Calculated properties

PBE run on ZnCuKSe2 (No. 119) finished: heat of formation = -0.70 eV per atom